{"compound": "amorphous In-Ga-Zn oxide (In:Ga:Zn = 2:1:2)", "system": "O atom (bonded to 1 In, 2 Ga and 1 Zn; to 2 Ga and 1 Zn without the defect; 3.94 Å from the defect) at interstitial H (charge -1; as a hydroxyl; nearest metals Zn at 2.3 Å, In at 2.5 Å, Zn at 2.5 Å, In at 2.6 Å and Ga at 2.7 Å)", "method": "LAK on r²SCAN geometries", "remark": "such values missed their lab check; a learned potential made the glass; it may ionize in a larger cell; metals trap two of the electrons, and in HSE06 such forms are almost never as stable as charge +1; includes a lasting rearrangement of the glass", "oxygen-17 quadrupolar coupling C_Q [MHz]": 2.19}
{"compound": "amorphous InGaZnO4 (cooled at 3 K/ps)", "system": "O atom (bonded to 2 In and 1 Zn; 2.37 Å from the defect) at an O vacancy holding one H (charge +1; as H on metal; the missing O was bonded to 2 In, 1 Ga and 1 Zn; nearest metals Ga at 1.6 Å, Zn at 2.0 Å, In at 2.2 Å, In at 2.6 Å and Zn at 3.3 Å)", "method": "DFT (r2SCAN)", "remark": "such values missed their lab check; a learned potential made the glass", "oxygen-17 quadrupolar coupling C_Q [MHz]": 6.44, "asymmetry parameter of the nuclear quadrupole interaction": 0.46}